Calculated properties

1. yttrium cobalt telluride Y₅Co₂Te (#140): r2SCAN mean Bader charge (Y) 1.25 e, mean Bader charge (Co) -2.24 e, mean Bader charge (Te) -1.77 e
2. CaGeO3 (P-1): r2SCAN hole mass (at 7° from [110]) 5.8 m_e, hole mass (at 7° from [1−10]) 7.6 m_e, hole mass (normal to the ab plane) 30 m_e